Computed values

Within r2SCAN+rVV10, single Ta atom on unsupported 1H-phase MoTe₂ monolayer with one substitutional O at an upper-face Te site (where it lands from below) (remark: this method missed its lab check) is found to have a height above the sheet's mid-plane of -3.34 Å.